According to RPBE, Ti at the Σ3 (111)[1-10] symmetric tilt grain boundary in bcc W (one solute atom per 0.70 nm²) (remark: the same calculation in r2SCAN missed its lab check) has a minimum segregation energy over all sites, relative to a substitutional site in bulk W (negative if bound) of 0.10 eV.